Crystal  Symmetry  Theory  Volume [Å3/atom]
RuPdSi₄ (ruthenium palladium silicide)  R3̄m  PET-OMat-S (machine-learned potential)  16
beta-trigermanium tetranitride  P6₃/m  PET-OMat-S (machine-learned potential)  13
ordered Sr₀.₅Ca₀.₅  P4/mmm  r²SCAN  50
Ni₃CuAuAg₃Sn₄  P2/m  PBE  18
ordered In₀.₂₅Ga₀.₇₅Te  I422  MACE-MPA-0 (machine-learned potential)  30
SnPbSi₄Ge₆  C222  PET-OMAD-S (machine-learned potential)  24
Sn₄HfGe₃N₈  Pm  LDA  14
intermetallic PtNiCu₂  Cm  PBEsol  12